Simulation summary

Crystal  Symmetry  Case  Method  Remark  Result  measured
GeBiTe3  R-3  -  HSE06+D3  -  average volume per atom 34.0 Å³/atom  -
SrScAg2Ga2  P-3m1  -  GGA-PBEsol  -  average volume per atom 21.5 Å³/atom  -
CeNF  No. 166  -  r²SCAN  doubtful  electron band mass 6.25 m_e  -
CIAs  No. 59  -  DFT-LDA  -  electron band mass 0.82 m_e  -
Hf6Bi2As  P-62m  on the lattice of Hf6Sb2As  HSE  -  computed E_gap 0.00 eV  -
hexachlorobenzene (C₆Cl₆)  -  +1% equibiaxial strain in (100)  rVV10  doubtful  hole eff. mass (directional harmonic avg.) 2.937 m_e  -
As2SSe2  C2/m  -  rMS-RPBEl  -  optical reflectance for 589 nm light 45.59 %; n at 589 nm 4.489; extinction coefficient at 589 nm 1.695; n at 193 nm 1.212; extinction coefficient at 193 nm 2.094  As2SSe2 (amorphous): refractive index 2.7 (at 1550 nm)
Ti2Si2O7  C2/m  -  r²SCAN  -  magnetic moment 0.18 μB per atom  -
NbFe₂Au₈  No. 12  -  r²SCAN  -  electronic DOS in a window of about ±0.4 eV centered on the Fermi energy 0.514 states/eV per atom; spin polarization around the Fermi energy -21.93 %; highest spin magnetic moment among all atomic sites 3.282 μ_B  -
Ti6CrMn5  Cmmm  -  r²SCAN  doubtful  ρ 6.013 g/cm^3; mean NN distance 2.607 Å; unit-cell edge length a 4.306 Å; b 12.91 Å; c lattice constant 6.098 Å; average distance from the Mn site to its 8 nearest neighbors 2.641 Å  -
Sr₄PSbICl  No. 2  P1̄-type ordering  CAM-B3LYP  doubtful: it includes the strain energy of another functional's geometry  energy relative to the P2/m ordering -56.62 meV atom⁻¹  -
ordered Hf₀.₇₅Zr₀.₂₅S₂  No. 166  +3.6% [11̄00] uniaxial strain  optB88-vdW  -  electron band mass 0.49 m_e  -